With PBEsol ΔSCF on HSE06 geometries, we obtain for a Si atom (bonded to 4 O at 1.59 to 1.62 Å; 3.4 Å from the defect's centre; 2.4 Å into the amorphous SiO2 from the interface) at interstitial H (charge -1; 0.1 Å into the Si from the interface) in a stack of SiO2 layer on the (110) surface of silicon (remark: atoms' shifts narrowly missed their lab check; one small model of the interface; the frozen core made Si's shifts 12% too large in test molecules) a core-level Si 2p binding-energy shift (relative to the same atom without the defect) of -0.74 eV, an initial-state part of the Si 2p shift (relative to the same atom without the defect) of -0.71 eV and a final-state (screening) part of the Si 2p shift (relative to the same atom without the defect) of -0.03 eV.

With PBEsol ΔSCF on r2SCAN geometries, we obtain for the (Ge_{Si} + V_{Si}) complex in diamond cubic Si (Fd-3m) (charge 0, atom: Si with 4 Si at 2.36 to 3.02 Å, 2.1 Å from the defect) (remark: such values missed their lab check; the ground state's spin is unsure; one k-point can split like atoms by about 0.3 eV; the frozen core may make Si's shifts 10 to 20% too large; less sure, as charge may have moved towards the hole) a core-level Si 2p binding-energy shift (relative to the perfect crystal) of 0.08 eV.

Calculations on a Si atom (bonded to 1 O at 1.61 Å and 3 C at 1.84 to 1.98 Å; 2.2 Å from the defect's centre; 0.2 Å into the 4H-SiC from the interface at the C face (000-1) of 4H-SiC) at interstitial C (charge +2; 2.3 Å into the 4H-SiC from the interface at the C face (000-1) of 4H-SiC) in a stack of SiO2 on the (0001) and (000-1) surfaces of 4H-SiC with HSE06 ΔSCF (remark: atoms' shifts narrowly missed their lab check; one small model of the interface; the frozen core made Si's shifts 12% too large in test molecules) yield a core-level Si 2p binding-energy shift (relative to the mean line inside the 4H-SiC without the defect) of 2.13 eV.